First-principles data

When a vacuum-separated HfO2 (100) slab containing 8 cation planes and constructed from the tetragonal structure (space group P42/nmc) (2 O removed from each face of the 37 Å² slab cell with 2 F added for each one, indexed using cell edges of 3.6, 3.6 and 5.2 Å) is calculated with PBEsol on r2SCAN+rVV10 geometries (remark: not checked against measurements), the bulk energy of the parent phase with respect to monoclinic P21/c bulk is 134.8 meV per cation.

When a Ga dangling bond (backed by three N) near the interface of Si3N4 on the polar faces of Al0.25Ga0.75N (0.6 Å into the Al0.25Ga0.75N from interface 1, the metal face, (0001), of Al0.25Ga0.75N against Si3N4, total charge 0, reaction: Ga• + H2 → Ga-H + H) is calculated with LC-ωPBE (remark: one path at one site in one model; the released atom ends up bonded, not free; an end point may not be fully relaxed; more than one step, with one saddle converged; not checked against measurements), the apparent reaction barrier measured from the isolated neutral dangling bond and gaseous H2 is 1.15 eV.

We ran r2SCAN-D4//ωB97X-D3(BJ) on H⁺ fragment ion production via e⁻ + SbH2I → SbHI + H⁺ + 2e⁻ in the gas phase (remark: not checked against measurements) and found that its thermochemical threshold at 0 K is 16.18 eV.

When gaseous NbOF3 (name: trifluorooxoniobium) is calculated with binary-encounter-Bethe (BEB) theory on Hartree-Fock orbitals with an ωB97M-V threshold (remark: not checked against measurements; Hartree-Fock's electronic state may differ from DFT's), the electron-impact total ionization cross section (TICS) at 200 eV is 6.83 Å², the electron-impact total ionization cross section (TICS) at 500 eV is 4.54 Å² and the electron-impact total ionization cross section (TICS) at 1000 eV is 2.90 Å².

We ran r2SCAN+rVV10 on Si2H6 adsorbed on the bare (111) facet of Pt (coverage 0.94 per nm², reacted: split into 2 × SiH (on Pt) and 4 × H (on Pt), 4 Si-H and 1 Si-Si bonds opened) (remark: this method missed its lab check) and found that its reactive adsorption energy from the gas (negative if exothermic) is -6.40 eV.

We ran DFT-r2SCAN on an O atom (bonded to 3 In and 1 Zn; 2.14 Å from the defect) at interstitial H (charge +1; as a hydroxyl; nearest metals Zn at 2.7 Å, In at 2.7 Å, In at 2.9 Å, Zn at 3.0 Å and In at 3.2 Å) in amorphous In-Zn oxide (In:Zn = 2:1) (remark: such values missed their lab check; a learned potential made the glass) and found that its ¹⁷O QCC (C_Q) is 3.76 MHz and its EFG asymmetry parameter η is 0.68.

When a Rh interstitial in diamond cubic Si [Fd-3m, No. 227] (charge 0, spin 1/2, about C2v symmetry, nucleus: Si with 4 Si at 2.32 to 2.40 Å and 1 Rh at 2.41 Å, 2.41 Å from the atom with the most spin, mean of 2 alike) is calculated with DFT-HSE06 (remark: sensitive to the k-mesh), the spin density integrated over the atom's Voronoi cell is 0.057 electrons, the atomic s spin population ρs (PAW sphere) is 0.001 electrons, the p-orbital spin population in the atom's PAW sphere is 0.026 electrons and the integrated d spin density inside the atomic PAW sphere is -0.001 electrons.

We ran HSE06 on r2SCAN geometries on an O atom (bonded to 3 Ga at 1.82 to 1.91 Å) in amorphous In-Ga-Zn oxide (In:Ga:Zn = 2:2:1) (defect-free, quenched sample 2) (remark: such values missed their lab check; a learned potential made the glass) and found that its ¹⁷O QCC (C_Q) is 6.13 MHz.

We ran PBE0-D3(BJ)//ωB97X-D3(BJ) on the gas-phase dissociative electron attachment e⁻ + BCl2(NHtBu) → BCl(NHtBu) + Cl⁻ (remark: not checked against measurements) and found that its thermochemical threshold at 0 K is 1.50 eV.

We ran r2SCAN+rVV10 on N_S in free-standing monolayer penta-PdS2 (remark: not checked against measurements) and found that its formation energy for q = 0, chemical potentials from N2 gas and α-S is 2.02 eV.

We ran PBEsol + defect scattering theory on Si on Cu's site in CuAl [C2/m] (the 4i Cu site whose nearest neighbor is Al at 2.49 Å, cell with β = 125°) (remark: not checked against measurements) and found that its orientationally averaged specific residual resistivity (dilute limit) is 7.24 μΩ cm per at.%.

When an In atom (bonded to 6 O at 2.19 to 2.32 Å) in amorphous-phase In2O3 (defect-free, melt-quenched sample 4) is calculated with LAK on r2SCAN geometries (remark: such values missed their lab check, which had only other elements; a learned potential made the glass), the ¹¹⁵In quadrupole coupling C_Q (eQV_zz/h) is 94 MHz.

We ran RPBE//r2SCAN+rVV10 on the reaction Sn (adatom) + Si (top layer) → Sn (top layer) + Si (adatom) (an adatom's exchange into the top layer) on clean silicon (001) 2×1 surface under an equibiaxial in-plane strain of −1.5% (2.29 nm² surface cell) (remark: not checked against measurements; a bare dimer is flat rather than buckled in some state; a spin crossing wasn't calculated; its electronic state is in doubt) and found that its barrier height with respect to an intermediate is 1.08 eV, its backward reaction barrier is 0.94 eV and its overall barrier height, largest energy difference between any state and a later, higher one is 1.23 eV.

When [Ru(C3H4N2)(H2O)5]²⁺ in aqueous solution (octahedral, singlet, ligand bound by 1 ring N, protonated at ring N; ligand, in any protonation state: pyrazole) is calculated with ωB97M-V/SMD//B3LYP-D4 with no outer waters, the q_IAO(Ru) is 0.91 e, the intrinsic atomic orbital charge on the pyrazole ligand is 0.23 e, the average H2O ligand charge (IAO) is 0.17 e and the q_IAO(most positive H) is 0.437 e.

When a pair of neutral Re and Pt atoms in vacuum (most stable electronic state found within the spin-unrestricted approach) is calculated with scalar-relativistic CCSD(T) (remark: unlike r2SCAN's), the N↑ − N↓ at 1.3 Å separation is 1.

When Ta(NMe2)5 adsorbed on β-Si3N4(0001) with 6.0 NH2 and 6.0 NH per nm² (molecular adsorption, coverage 0.67 nm⁻²) is calculated with r2SCAN+rVV10, the surface deformation energy is 0.01 eV, the E_def(adsorbate) is 0.02 eV, the interaction term of the adsorption energy, with adsorbate and surface in their deformed geometries is -0.75 eV and the Ec^nl contribution to E_ads is -0.55 eV.